Simulation summary

1. monoclinic F₄IrRb (C2/c): HSE06 theoretical smallest valence-to-conduction band separation at the same k-point 3.23 eV
2. Cr3Mn5As8 (C2/m): r²SCAN theoretical Eg 0.0 eV